DFT results

TASK on r²SCAN geometries run on InAlP₂:O (space group P-4m2) with O substituting 1.56% of P, [O_P] = 3.4×10²⁰ cm⁻³, ordered alloy, periodic dopants in charge state q = 0, undoped lattice parameters from r2SCAN, w/o SOC (remark: not checked against measurements) finished: calculated lowest majority-spin in-gap impurity band centre, E − E_VBM = 0.53 eV, calculated onset of the lowest majority-spin impurity band in the gap relative to E_VBM = 0.37 eV, calculated maximum energy of the lowest majority-spin defect band in the gap above the valence band edge = 0.58 eV, fractional occupation of the lowest-energy majority-spin impurity band in the gap = 100 %, localization on O of the lowest majority-spin impurity band in the gap = 12 %, fraction on the neighbours of O of the lowest majority-spin impurity band in the gap = 37 %
DFT (r2SCAN) run on BAs (F-43m) with O on 6.25% of the As sites (2.3×10²¹ cm⁻³), periodic array of neutral dopants, at the undoped r2SCAN lattice, site symmetry mm2, no spin-orbit coupling (remark: not checked against measurements; the valence band edge is ill-defined) finished: calculated lowest majority-spin in-gap impurity band centre, E − E_VBM = 0.08 eV, calculated onset of the lowest majority-spin impurity band in the gap relative to E_VBM = -0.12 eV, calculated maximum energy of the lowest majority-spin defect band in the gap above the valence band edge = 0.22 eV, fractional occupation of the lowest-energy majority-spin impurity band in the gap = 100 %, localization on O of the lowest majority-spin impurity band in the gap = 6 %, fraction on the neighbours of O of the lowest majority-spin impurity band in the gap = 45 %
TASK on r²SCAN geometries run on rutile GeO₂ (P42/mnm) with W/(W+Ge) = 4.17% (1.5×10²¹ cm⁻³), periodic charge-neutral dopants, lattice of the undoped crystal from r2SCAN, site point group mmm, no spin-orbit coupling (remark: not checked against measurements; another form is close in energy, and other methods may prefer it) finished: calculated lowest majority-spin in-gap impurity band centre, E − E_VBM = 1.94 eV, calculated onset of the lowest majority-spin impurity band in the gap relative to E_VBM = 1.92 eV, calculated maximum energy of the lowest majority-spin defect band in the gap above the valence band edge = 1.95 eV, fractional occupation of the lowest-energy majority-spin impurity band in the gap = 100 %, localization on W of the lowest majority-spin impurity band in the gap = 78 %, fraction on the neighbours of W of the lowest majority-spin impurity band in the gap = 7 %